Computed values

[DFT-r2SCAN] nickel rhodium silicide (Ni3RhSi2) [Pmc21]: calculated energy band gap = 0.00 eV
[r²SCAN shifted to the HSE06 gap] Ca2BeSi2O7 [P-421m]: n(0) = 1.66, electronic dielectric constant = 2.77, 589 nm refractive index = 1.68, zero-frequency electronic birefringence Δn(0) = 0.019, birefringence at 589 nm = 0.019, Abbe number V_d = 72 [experimental value: refractive index 1.664 (gugiaite, at 589 nm, single value)]
[DFT-r2SCAN] silver selenide (AgSe) [C2/c]: elastic shear modulus = 12.9 GPa, Young's modulus of elasticity = 35.1 GPa, Poisson's coefficient ν = 0.36, density ρ = 6.88 g/cm³, inverse volume compressibility = 28.8 GPa, universal elastic anisotropy index = 3.9
[DFT-r2SCAN] La12MgAl3 [P4/mmm]: unscreened Drude ħω_p = 3.47 eV, minimum unscreened plasma energy over polarizations = 3.29 eV, first (lowest) plasmon energy = 10.02 eV, plasmonic quality factor −ε_1/ε_2 at 633 nm = 0.57, absorptance averaged over the solar spectrum in the opaque limit = 32 %, T_vis of a 10 nm film = 19 %